Computed values

ZnGa2AlGeN5 [P1]
functional: r2SCANh
computed bandgap: 2.86 eV